First-principles data

Formula	System	Theory	Remark	Result
amorphous Al2O3 with 7.2 OH per nm²	reaction O-H* + InMe3 → O-InMe2* + CH4 (first ligand exchange), 1.11 nm² cell	r²SCAN+rVV10	one patch of a glass that a learned potential made	transition-state interatomic distance of the H–C bond made in the reaction 1.44 Å; transition-state interatomic distance of the In–O bond made in the reaction 3.37 Å; TS bond length of the O–H bond that is cleaved 1.25 Å; TS bond length of the In–C bond that is cleaved 2.38 Å; νi(TS), lower bound 1146 1/cm
α-cristobalite SiO2(101) with 4.9 single silanols per nm²	reaction O-Mg(C5H5)* + H2O2 → O-Mg(OOH)* + CpH (co-reactant's ligand exchange; following O-H* + MgCp2 → O-Mg(C5H5)* + CpH; the grafted Mg is bonded to one O and one OH of the surface), 1.63 nm² cell	r²SCAN+rVV10	-	TS bond length of the new H-C bond 1.34 Å; TS bond length of the new Mg-O bond 2.01 Å; TS bond length of the scissile O-H bond 1.31 Å; Mg-C distance at the transition state (a bond that the reaction breaks, shortest of 5) 2.37 Å; Mg-C distance at the transition state (a bond that the reaction breaks, longest of 5) 3.08 Å; lower bound on the magnitude of the unstable-mode frequency at the transition state 767 1/cm